{"formula": "tetragonal SrCuO2", "case": "As(O) center, 1 out of 16", "xc": "DFT (PBEsol)", "N(E) within ~0.4 eV of E_F [states/eV per atom]": 0.196}
{"formula": "LiZr3", "sg": "I4/mmm", "case": "neutral Li(Zr) center (site 2 of 2), supercell of 32 atoms", "xc": "optB88-vdW", "N(E) within ~0.4 eV of E_F [states/eV per atom]": 1.058}